DFT results

H-transfer step from adsorbed CH3C(O)2CHC(CH3)O to the Ru(10-11) surface, CH3C(O)2CHC(CH3)O* → CH3C(O)2CHC(CH2)O* + H* by RPBE//rev-vdW-DF2 (remark: not checked against measurements) -> surface reaction energy ΔE, each adsorbate in its own cell -0.44 eV